Computed values

r2SCAN+rVV10 run on a single Mo adatom on Ag(111) under 1.5% of biaxial compression finished: nearest-neighbor Ag distance at the saddle point of the minimum-barrier hop = 2.77 Å, elevation above the unadsorbed surface's outermost atom at the activated state of the easiest hop = 2.23 Å, q_Bader at the saddle point of the easiest hop = 0.37 e, unsigned Hirshfeld spin moment of the adatom in the transition state for the easiest hop = 4.67 Bohr magnetons